DFT results

With r2SCAN+rVV10, we obtain for tetrakis(dimethylamido)hafnium adsorbed on a full inhibitor layer of butyltrihydroxysilane (bound by Si(nBu)(OH)3 → SiC4H11O3* + ½ H2; 5.4 per nm²), less one molecule per cell, on bare W(110) slab (1.48 nm² surface unit cell) (remark: the reference layer relaxed to a lower form) a minimum Hf(molecule)–H(inhibitor) distance of 3.42 Å, a z-position of the precursor Hf relative to the top heavy atom of the undisturbed layer of 3.2 Å and a Bader charge of the adsorbate of 0.02 e.